Pb4Pt4K3 in No. 217
functional: DFT (r2SCAN)
formation energy: -0.3 eV per atom

arsenopyrite-type RuSbTe
functional: derived from AMSET without the carriers' screening of phonons (r²SCAN's bands fitted to HSE06's, with spin-orbit coupling), and from the phonons' Boltzmann equation (r²SCAN+rVV10)
peak figure of merit with electrons at 600 K for the lattice scaled from 300 K: 0.233

CoMgF6 in No. 148
functional: Boltzmann equation in r²SCAN+U
remark: without scattering by spins
ratio of the best direction's lattice thermal conductivity to the worst's at 300 K by the Boltzmann equation in r2SCAN+U: 1.38
lattice thermal conductivity in its worst direction at 300 K by the Boltzmann equation in r2SCAN+U: 7.78 W/(m K)
mean lattice thermal conductivity in r2SCAN+U at 300 K: 8.76 W/(m K)

SrLi2GeS4 in No. 121
functional: DFT (r2SCAN)
net magnetic moment: 0.0 μB per atom

Mo3S3Br in R-3
functional: r²SCAN, for the best-conducting or the mean polarisation
remark: above a zero of ε1 at 0.81 eV that is too damped to count
energy of the lowest plasmon for the best-conducting or the mean polarisation: 22.59 eV

In2Hg2Te in No. 166, (0001) slab
functional: r²SCAN+rVV10
work function: 4.0 eV

Cd4TeSe3 in P-43m
functional: r²SCAN+rVV10
lattice thermal conductivity along a at 300 K by the Boltzmann equation in r2SCAN: 3.86 W/(m K)
lattice thermal conductivity along b at 300 K by the Boltzmann equation in r2SCAN: 3.86 W/(m K)
lattice thermal conductivity along c at 300 K by the Boltzmann equation in r2SCAN: 3.86 W/(m K)
free path beyond which half of the heat is carried at 300 K by the Boltzmann equation in r2SCAN: 80.4 nm
mean lattice thermal conductivity with one isotope of each element at 300 K by the Boltzmann equation in r2SCAN: 3.90 W/(m K)
share of the heat-carrying phonons' scattering that is by four-phonon collisions at 300 K by the Boltzmann equation in r2SCAN: 32.0 %

MoCrLaCaO6 in No. 7, (111) slab
functional: DFT (r2SCAN)
remark: may be polar
surface energy: 1.4 J/m²